LAK on r2SCAN geometries run on amorphous In-Zn oxide (In:Zn = 1:3), Zn atom (bonded to 4 O at 1.95 to 1.98 Å), defect-free, quenched sample 5 (remark: such values missed their lab check; a learned potential made the glass) finished: zinc-67 quadrupolar coupling C_Q = -10.8 MHz
LAK on r2SCAN geometries run on non-crystalline In–Ga–Zn oxide with [In]:[Ga]:[Zn] = 1:3:2, Zn atom (neighbours O at 1.92, 1.97, 2.00 and 2.20 Å; nearest metal Ga at 2.89 Å; 2.12 Å from the defect) at an O vacancy (charge +2; the missing O was bonded to 2 Ga and 1 Zn; nearest metals Ga at 1.9 Å, Zn at 2.1 Å, Ga at 2.6 Å, Ga at 3.2 Å and Zn at 3.3 Å) (remark: such values missed their lab check; a learned potential made the glass) finished: zinc-67 quadrupolar coupling C_Q = 57.7 MHz, electric field gradient asymmetry parameter = 0.26
HSE06 on r2SCAN geometries run on amorphous In-Zn oxide (In:Zn = 2:1), Zn atom (bonded to 4 O; 3.63 Å from the defect) at interstitial H (charge -1; as H on metal; nearest metals In at 1.8 Å, In at 1.9 Å, Zn at 2.9 Å, In at 3.0 Å and In at 3.2 Å) (remark: such values missed their lab check; a learned potential made the glass; usually not the lowest form at this charge) finished: zinc-67 quadrupolar coupling C_Q = 19.8 MHz
DFT (r2SCAN) run on amorphous In-Zn mixed oxide with a molar In-to-Zn ratio of 1:5, Zn atom (bonded to 4 O; 3.22 Å from the defect) at interstitial H (charge -1; as H on metal; nearest metals Zn at 1.7 Å, In at 1.9 Å, Zn at 2.7 Å, Zn at 2.8 Å and Zn at 3.0 Å) (remark: such values missed their lab check; a learned potential made the glass; usually not the lowest form at this charge; includes a lasting rearrangement of the glass) finished: zinc-67 quadrupolar coupling C_Q = 22.0 MHz, electric field gradient asymmetry parameter = 0.26